First-principles data

- RbCu4S3 [P4/mmm], r2SCAN structure: LAK + Boltzmann transport with a constant mean free path (remark: the same calculation in r2SCAN missed its lab check; so anisotropic that a polycrystal's value can lie far from the mean) apparent charge-carrier density from the modulus of the mean Hall constant at 295 K 0.646 ×10²² cm⁻³, Hall mobility per nm of mean free path at 295 K 3.22 cm2/V·s
- rock-salt ScSe [Fm-3m], r2SCAN structure: PBEsol + Boltzmann transport with a constant mean free path (remark: the same calculation in r2SCAN missed its lab check; the lattice has imaginary phonons at 295 K in one or more functionals) apparent charge-carrier density from the modulus of the mean Hall constant at 295 K 3.07 ×10²² cm⁻³, Hall mobility per nm of mean free path at 295 K 2.13 cm2/V·s
- cubic Laves phase Al$_{2}$Sc, r2SCAN-relaxed structure: r2SCAN + Boltzmann transport with a constant mean free path (remark: this method missed its lab check) apparent charge-carrier density from the modulus of the mean Hall constant at 295 K 2.10 ×10²² cm⁻³, Hall mobility per nm of mean free path at 295 K 2.15 cm2/V·s
- YB6 [Pm-3m], r2SCAN structure: LAK + Boltzmann transport with a constant mean free path (remark: the same calculation in r2SCAN missed its lab check) apparent charge-carrier density from the modulus of the mean Hall constant at 295 K 2.96 ×10²² cm⁻³, Hall mobility per nm of mean free path at 295 K 1.36 cm2/V·s
- LiRhAl2 [Fm-3m], r2SCAN structure: HSE06 + Boltzmann transport with a constant mean free path (remark: the same calculation in r2SCAN missed its lab check) apparent charge-carrier density from the modulus of the mean Hall constant at 295 K 10.3 ×10²² cm⁻³, Hall mobility per nm of mean free path at 295 K 0.727 cm2/V·s
- KB6 [Pm-3m], r2SCAN structure: LAK + Boltzmann transport with a constant mean free path (remark: the same calculation in r2SCAN missed its lab check) apparent charge-carrier density from the modulus of the mean Hall constant at 295 K 1.83 ×10²² cm⁻³, Hall mobility per nm of mean free path at 295 K 1.94 cm2/V·s
- In3 Te4 [R$\bar{3}$m], r2SCAN-relaxed structure: HSE06 + Boltzmann transport with a constant mean free path (remark: the same calculation in r2SCAN missed its lab check; without dispersion, so weakly bound layers or chains may lie too far apart; so anisotropic that a polycrystal's value can lie far from the mean) apparent charge-carrier density from the modulus of the mean Hall constant at 295 K 0.225 ×10²² cm⁻³, Hall mobility per nm of mean free path at 295 K 6.44 cm2/V·s
- C4 Lu4 Ni13 [Cmmm], r2SCAN-optimized geometry with lattice parameters c < a < b: LAK + Boltzmann transport with a constant mean free path (remark: the same calculation in r2SCAN missed its lab check) apparent charge-carrier density from the modulus of the mean Hall constant at 295 K 12.2 ×10²² cm⁻³, Hall mobility per nm of mean free path at 295 K 0.205 cm2/V·s